Computed values

r²SCAN run on IrRu in Pmma finished: total DOS at the Fermi energy calculated with SOC = 0.91 per eV per atom, cohesive energy Ec including the spin-orbit interaction = 6.30 eV atom⁻¹
r²SCAN run on Cu2Cr3SbS8 in R-3m finished: total DOS at the Fermi energy calculated with SOC = 0.019 per eV per atom